Computed values

cubic Sc2O3, Mg_{Sc}–Zr_{Sc} center by HSE06 (remark: the host may rearrange around Mg_Sc(+1)) => binding energy of the complex (positive means attraction) for Fermi level at the host's own trapped hole's level -0.22 eV